Calculated properties

rev-vdW-DF2 with HSE06 band edges gives the Er_{Sb} defect in stibnite (Sb2S3) (4c Wyckoff site, 5 S neighbors at an average of 2.70 Å, chemical potentials referenced to the elemental phases (Δμi = 0)) (remark: a lower state may be missing; the guest's 4f shell is frozen; not checked against measurements) a defect formation energy with EF halfway between the VBM and CBM of -4.24 eV and a preferred defect charge q with the electron chemical potential at mid-gap of 0.00 e.

harmonic transition-state theory on r2SCAN+rVV10//rev-vdW-DF2 predicts that hydrogen transfer to the surface (SiH3CH3* → SiH2CH3* + H*) on tetragonal WSi2(112) with Si termination and an initial Si adatom density of 14.5 nm⁻² (supercell area of 1.24 nm²) (remark: the same calculation in rev-vdW-DF2 missed its lab check on clean surfaces' barriers; the surface itself rearranges; the layer rearranges into a lower form than its reference; an adsorbed state may be short-lived; the search may have missed a lower arrangement of the layer) has a lg(k_fwd/s⁻¹) at 200 °C of 7.3, a lg(k_fwd/s⁻¹) at 300 °C of 8.0 and a lg(k_fwd/s⁻¹) at 400 °C of 8.5.

HSE06 on r2SCAN geometries predicts that Ir_i in a-SiN:H ([H] = 20 at.%) (net charge +1, mean of the cells) (remark: not checked against measurements; the glass is a bond-switching model; a lower path may be missing) has an activation barrier for moving 10 Å from the ground-state site of 4.23 eV.

r²SCAN gives an O atom (bonded to 2 Ga and 1 Zn; 3.87 Å from the defect) at an O vacancy with one H 2.6 Å away (charge -1; as H on metal; the missing O was bonded to 3 Ga; the metals nearest to the vacant site are Ga at 1.4 Å, Ga at 1.6 Å, Ga at 2.2 Å, Ga at 3.4 Å and Zn at 3.4 Å) in gallium zinc oxide (amorphous, 2 Ga per 1 Zn) (remark: not checked against measurements; a learned potential made the glass; metals trap two of the electrons; without the cell's charged background, about 0.2 eV higher per unit of positive charge; with the core hole its sign may differ) an initial-state O 1s core-level shift (CLS) from the mean O binding energy in the defect-free film of -0.05 eV and an initial-state O 1s core-level shift (CLS) from the same atom's binding energy in the pristine structure of -0.17 eV.

HSE06 gives v_{Al}-Y_{Al} in wurtzite AlN in P63mc (charge 0, spin 3/2, about Cs symmetry, nucleus: Al with 4 N at 1.87 to 1.88 Å, 1.88 Å from the atom with the most spin, mean of 2 alike) (remark: the sign means little, as η is near 1) an e²qQ/h of ²⁷Al of 2.76 MHz and an asymmetry parameter η of 1.

RPBE on r2SCAN geometries predicts that dissolved Ag in ScAl in Pm-3m (rich limits set by the pure elements or spontaneous vacancies, ignoring other compounds) (remark: the same calculation in r2SCAN missed its lab check; this route is in doubt) has an activation energy for Sc-vacancy-mediated diffusion at equilibrium under Sc-rich conditions, referenced to the most stable site of 3.67 eV, an equilibrium activation energy for diffusion by the Al vacancy mechanism, relative to its most stable site (Sc-rich limit) of 2.78 eV, an equilibrium activation energy for diffusion by the Sc vacancy mechanism, relative to its most stable site (Al-rich limit) of 1.46 eV and an activation energy for Al-vacancy-mediated diffusion at equilibrium under Al-rich conditions, referenced to the most stable site of 4.03 eV.

RPBE//r2SCAN+rVV10 predicts that the reaction GaCl3(NMe3)* + NMe3(g) → GaCl3(NMe3)2* at a top Ga atom (originally bonded to 3 O) on adsorbate-free β-Ga2O3(010) (1.37 nm² supercell) (remark: not checked against measurements; a state may be metastable; the surface is metastable, as it has a lower form) has a ligand uptake energy (negative = exothermic) of 1.18 eV.

LAK on r2SCAN geometries predicts that an O atom (bonded to 4 Zn; 3.37 Å from the defect) at an O vacancy (charge 0; the missing O was bonded to 1 Ga and 3 Zn; nearest metals Zn at 1.5 Å, Zn at 1.6 Å, Zn at 1.9 Å, Ga at 1.9 Å and Zn at 3.7 Å) in gallium zinc oxide (amorphous, 1 Ga per 1 Zn) (remark: such values missed their lab check; a learned potential made the glass) has an electric quadrupole coupling constant C_Q of the O-17 nucleus of -2.00 MHz.

G0W0@ωB97X-D3(BJ)//ωB97X-D3(BJ) gives gaseous GaBr3(CO) (name: tribromo(carbonyl)gallium) an IE of occupied level 1, numbered from the top with degenerate levels merged of 10.7 eV.

RPBE//rev-vdW-DF2 gives Ti(CH3CH(CH3)O)4 adsorbed on Si-terminated C54-TiSi2(111) precovered with 3.3 N(CH3)2 per nm² (supercell area of 1.82 nm²) (remark: the same calculation in rev-vdW-DF2 missed its lab check on clean surfaces; it binds differently on the clean surface) an E_ads − E_ads(clean surface), positive if weaker of 0.14 eV.

HSE06 on r2SCAN geometries predicts that substitutional Ru on the Si site at the Lomer dislocation core in cubic Si in Fd-3m (Burgers vector 1/2⟨110⟩, line along ⟨110⟩, glide plane (001), core structure: 5/7 ring, one defect per 15.4 Å of line) (remark: not checked against measurements; the crystal between the cell's cores is strongly sheared) has a ground-state charge of the core-segregated defect with EF at the middle of the band gap of 0.00 e, a most stable charge state in the bulk with the Fermi level at mid-gap of 0.00 e, a Fermi level above the bulk VBM at which the defect at the core changes between charge states 0 and -1 of 0.68 eV and a Fermi level above the bulk VBM at which the defect at the core changes between charge states -1 and -2 of 0.89 eV.

r²SCAN gives an O atom (bonded to 1 In and 2 Ga; 3.79 Å from the defect) at an O vacancy (charge 0; the missing O was bonded to 1 In and 2 Ga; nearest metals Ga at 1.3 Å, Ga at 1.8 Å, In at 2.4 Å, Ga at 3.3 Å and Ga at 3.6 Å) in indium gallium oxide (amorphous, 1 In per 5 Ga) (remark: such values missed their lab check; a learned potential made the glass) an electric quadrupole coupling constant C_Q of the O-17 nucleus of 5.69 MHz and an electric field gradient asymmetry parameter of 0.29.

LDA gives (Mg, Hf) co-doped layered hexagonal AlN with 16.7% Mg and 16.7% Hf on the cation sites, layers held flat (in-plane lattice fixed to that of wurtzite (0001) at -1% biaxial strain, one Al32Mg8Hf8N48 special quasirandom structure) (remark: the same calculation in HSE06 missed its lab check) a theoretical E_gap (counting any defect levels) of 0.8 eV.

rev-vdW-DF2 predicts that the overall NiAl(s) deposition reaction from Ni(CH2CHCH2)2(g), 3 Al(CH3)3(g) and 5/2 H2(g), releasing 2 Al(CH2CHCH2)(CH3)2(g) and 5 CH4(g) (remark: this method missed its lab check, putting depositions too far uphill) has a reaction energy without zero-point or thermal corrections of -5.45 eV, a Gibbs reaction energy at 200 °C, all gases at 1 bar each of -4.82 eV, a Gibbs reaction energy at 300 °C, all gases at 1 bar each of -4.79 eV and a Gibbs reaction energy at 400 °C, all gases at 1 bar each of -4.74 eV.

PBEsol on r2SCAN+rVV10 geometries gives a slab model of the orthorhombic Pca21 Hf0.5Zr0.5O2 (001) surface (free-standing, 6 cation layers) (polar c axis, alternate Hf and Zr layers, 1 × 2 in-plane cell, OH⁻/H⁺ passivation (2 of each, OH⁻ on the positive face, H⁺ on the negative face), 2 In-for-Hf substitution and 1 O vacancy per 53 Å² cell, dopants in the outermost cation plane at the positive face) (remark: not checked against measurements; includes a lasting rearrangement of the host; sensitive to the arrangement of H) a change in vacuum-level discontinuity on dopant incorporation (surface with positive polarization charge minus surface with negative polarization charge) of 0.67 eV.

detailed balance with unit sticking on r2SCAN+rVV10//rev-vdW-DF2 predicts that Al(N(CH3)2)2(EtCp) adsorbed on Al-terminated Ni2Al3(10-11) (remark: the same calculation in rev-vdW-DF2 missed its lab check on binding energies; an adsorbate's ring lies on the surface, and has nearly left its metal) has a lg(k_des/s⁻¹) at T = 200 °C of -15.4, a lg(k_des/s⁻¹) at T = 300 °C of -8.8 and a lg(k_des/s⁻¹) at T = 400 °C of -4.3.